Computed values

[HSE06+D3(BJ)] tetragonal SiTeV (P4/nmm), two-dimensional crystal, 2 monolayers: work function = 4.5 eV
[PBEsol] trigonal AlCu2Ni3 (P-3), neutral hydrogen at an interstitial site, 36 atoms/cell: density of states within about 0.4 eV of the Fermi level = 0.814 states/eV per atom